tetragonal TiBaO3 (P4mm, no. 99), substitutional Zr on the Ti site / r2SCAN (remark: the perfect host is probably unstable at 0 K; this charge state isn't settled) / shortest Zr–O bond length, q = +1 2.04 Å / off-centre displacement of the Zr atom at charge +1 0.07 Å
amorphous Ga-Zn oxide (Ga:Zn = 5:1), Ga atom (bonded to 5 O at 1.88 to 2.11 Å), defect-free, quenched sample 1 / HSE06 on r2SCAN geometries (remark: such values missed their lab check; a learned potential made the glass) / C_Q(⁷¹Ga) -11.0 MHz
TiHBr3* -> TiBr3* + H* on γ-TiAl(110) with Al termination / RPBE//rev-vdW-DF2 (remark: this method puts whole depositions too far uphill; may include the slab's own magnetism) / reaction energy relative to isolated adsorbed species, without coadsorbate interactions -0.05 eV
Ti-adatom-covered C49-TiSi2(021) (Si-terminated, axes a < c < b), cell cross-section 1.36 nm^2 / r2SCAN+rVV10//rev-vdW-DF2 (remark: not checked against measurements; may include the slab's own magnetism) / mean formation energy per adsorbate at 3.7 per nm², against Ti(s) -0.34 eV / mean formation energy per adsorbate at 18.4 per nm², against Ti(s) -0.11 eV
InMe2(OiPr) adsorbed on α-cristobalite SiO2(101) with 4.9 single silanols per nm², not dissociated, surface concentration 0.61E14 cm-2 / r2SCAN+rVV10 (remark: at best metastable, as a reacted form is lower in r2SCAN+rVV10) / minimum In-O distance between adsorbate In and surface O 2.37 Å / minimum H-bond length, surface O-H···O (H···acceptor distance) 1.55 Å / largest change in In-O bond length on adsorption 0.140 Å / largest change in C-O bond length on adsorption 0.030 Å
IrAl (Pm-3m), Ru on Ir's site at the antiphase boundary on (110), with a shift of 1/2[1-11], after sliding sideways from the ideal structure / r2SCAN / Bader charge of Ru at the site nearest the fault plane -1.97 e / d_min(Ru–X) at the site nearest the fault plane, X = any neighboring atom 2.536 Å / Bader charge on Ru in the bulk-like region far from the fault -1.91 e / nearest-neighbor distance of Ru far from the fault 2.565 Å / defect relaxation volume away from the fault, in the bulk-like region -1.3 Å3
amorphous Al2O3 with 7.2 OH per nm², reaction O-[C3H9Si]* + AlMe2(OiPr) → O-AlMe(OiPr)* + [C3H9Si]Me (AlMe2(OiPr) = isopropoxodimethylaluminium) at a full inhibitor layer of (dimethylamino)trimethylsilane (bound by SiMe3(NMe2) + H* → SiC3H9* + C2H7N; 2.7 per nm²), 1.11 nm² cell, gas at 10 Pa / transition-state theory on optB88-vdW//r2SCAN+rVV10 (remark: not checked against measurements; one patch of a glass that a learned potential made; the slab has a lower form; with estimated vibrations) / log10 of the first-order rate constant for reaction of the adsorbed species, in s⁻¹, at 250 °C -1.9
Pca2₁ Hf0.5Zr0.5O2 with 25% Ti on the cation sites, 0 GPa, one Hf12Zr12Ti8O64 quasirandom supercell, spatially uniform +P to −P switching, tetragonal pathway / r2SCAN+rVV10 (remark: the tetragonal structure is no minimum here, so the path may pass by others) / mean anion–cation relative displacement 0.473 Å / effective charge per anion over the polarization reversal path -1.94 e
Ru(tmm)(CO)2 adsorbed on Ru(10-15), tmm: trimethylenemethane / rev-vdW-DF2 / net atoms-in-molecules (AIM) charge of the adsorbate -1.07 e / work function change upon adsorption at one adsorbate per 1.35 nm² -0.09 eV / largest harmonic frequency of the adsorbed species 3101 1/cm
aniline adsorbed on fluorinated monoclinic HfO2(-111), with 18.3 F per nm², not dissociated, surface concentration 0.76E14 cm-2 / r2SCAN+rVV10 (remark: the surface is metastable, as it has a lower form; a bond of the surface opens) / net QTAIM charge of the adsorbate 0.18 e / ΔE_vac on adsorption -0.91 eV
aqueous cleavage of the In-O bond of In(OH)2(H2O)-OZn(OH)(H2O)2 (a cluster model of an oxide of In, Ga, Zn or Sn, such as IGZO or ITO) by oxalic acid, pathway other than the lowest located, new ligand first coordinates at the metal center, 3 additional waters treated explicitly, 1 molar etchant / r2SCAN-D4/SMD//B3LYP-D4 (remark: this method missed its lab check; the metal has fewer neighbors than in many solids, so may react far more easily than its film; the metal may hold too few waters; ωB97M-V's barriers on metals are below measured ones; forms with a further bridge, which can be much lower, were left out) / activation free energy at 25 °C (largest rise from the reactants or any earlier minimum) 44.8 kJ mol⁻¹
SiO2 on the polar faces of GaN, N atom (bonded to 4 Ga at 1.89 to 2.05 Å; 4.7 Å from the defect's centre; 1.2 Å into the GaN from the interface at the N face (000-1) of GaN) at an N vacancy (charge +3; 5.9 Å into the GaN from the interface at the N face (000-1) of GaN) in a stack / PBEsol ΔSCF on HSE06 geometries (remark: atoms' shifts narrowly missed their lab check; one small model of the interface; not converged with the cell's size) / change in the same atom's N 1s binding energy on introducing the defect 0.49 eV / initial-state part of the defect-induced N 1s BE shift (same atom, with vs. without the defect) 0.51 eV